First-principles data

With r2SCAN and r2SCAN+rVV10, we obtain for RbNaS (P4/nmm) an electronic dielectric constant of 3.31, a lattice contribution to the permittivity ε<sub>latt</sub> of 4.05, a n of 1.82, an optical anisotropy Δn of 0.008, a reflectance in the transparent region below the gap of 0.085 and a high-frequency polarizability α<sub>∞</sub> of 8.49 Å³ per formula unit.
With DFT-HSE06, we obtain for Ca<sub>3</sub>Mg<sub>2</sub>Cu<sub>2</sub>P<sub>4</sub> (P-3m1) an electronic dielectric constant of 8.46, a n of 2.91, an optical anisotropy Δn of 0.138, a reflectance in the transparent region below the gap of 0.239 and a high-frequency polarizability α<sub>∞</sub> of 36.8 Å³ per formula unit.